trimethylsilylated α-cristobalite SiO2(101) (2.4 OSiMe3/nm², 2.4 OH/nm²), band of the rock of CH3 bonded to Si (the 2nd highest in wavenumber of 3 such; one mode per cell) at the reacting site before the step O-H* + HfCl4 → O-HfCl3* + HCl, 1.6 nm² cell / rev-vdW-DF2 (remark: such values missed their lab check in r2SCAN+rVV10; one of several forms of this termination; less sure, as it couples to atoms that were held) / harmonic vibrational wavenumber ν̃ 729 cm^-1